- YScAu2Si2 (P3m1): r2SCAN (remark: doubtful: the average over energy may be far from the value at the Fermi level itself, and can even change the other way) DOS within ~0.2 eV of EF 0.465 states/eV per atom
- Ag2Se3 (Immm): rev-vdW-DF2 DOS within ~0.2 eV of EF 0.388 states/eV per atom
- YCuF6 (R-3m): PBEsol (remark: doubtful) ⟨dNN⟩ 1.950 Å, lattice parameter c 6.622 Å
- HfTiGe (P-62m), [11-20] axis strained uniaxially by +2%: r2SCAN mean lateral strain ε_lat -0.560 %
- Ge2C3 (C2/m): PBEsol (remark: doubtful: the gap is so narrow that the bands may be inverted) hole effective mass mh* harmonically averaged over directions 0.242 m_e
- Mo2RhNi8 (C2/m): PBEsol volume per atom 11.5 Å³ per atom
- SnAs4Se7 (P-3m1), on the lattice of SnSb4Se7: rev-vdW-DF2 ⟨dNN⟩ 2.799 Å, average nearest-neighbor distance at the 6-coordinate As site 2.823 Å
- MgNi2Ga (Fm-3m): PET-OMat-S (machine-learned potential) G_VRH 35.60 GPa, VRH Young's modulus 97.39 GPa, elastic stiffness c11 134.5 GPa, elastic stiffness c12 117.3 GPa, elastic stiffness c44 82.00 GPa, Poisson's ratio (Voigt–Reuss–Hill average) 0.368
- Sc3FeO6 (Cmc21), ↑↓↑↓ spin stacking of (001) planes: PBEsol total magnetic moment per atom 0.00 Bohr magnetons per atom
- YTaN2O (Pmc21), at a pressure of 20 GPa: HSE06 CBM effective mass 0.36 m_e
- CFC-13 (Cmc21): HSE06+D3 (remark: doubtful: two programs disagree under rev-vdW-DF2) volume per atom 16.9 Å³ per atom
- C12H4P2Se2 (P-1), at a pressure of 4 GPa: PET-MAD-S 1.6+D3(BJ) (machine-learned potential) volume per atom 11.4 Å³ per atom